Computed values

Compound, System, Theory, Remark, Result
polar orthorhombic (Pca21) HfO2 with Sr on 6.25% of the cation sites and compensating vacancies on 3.12% of the O sites, "(001) film at -2% biaxial strain, one quasi-random Hf30Sr2O62 cell, single domain, axis 1 the long one and 3 along the polarization as counted from fluorite", r²SCAN+rVV10, not checked against measurements, piezoelectric constant e33 -0.97 C/m²; piezoelectric constant e31 -0.78 C/m²; piezoelectric constant e32 -1.76 C/m²; piezoelectric constant e15 -0.06 C/m²; piezoelectric constant e24 0.55 C/m²
acid dissociation [Ru(C6H5O2)(H2O)4]²⁺ ⇌ [Ru(C6H4O2)(H2O)4]⁺ + H⁺ in water, "ligand, in any protonation state: catecholate", ωB97M-V/SMD//B3LYP-D4 with 12 explicit outer waters, this method missed its lab check; the method's mean absolute error on like measurements is 1.6 log units, pKa at 25 °C 2.1; standard Gibbs energy of reaction at 25 °C 11.9 kJ/mol